Al2Cu9In (Immm)
functional: HSEsol
remark: doubtful: it includes the strain energy of another functional's geometry
energy of mixing from Cu3Al and Cu3In in the Fm-3m structure: 2.596 meV/atom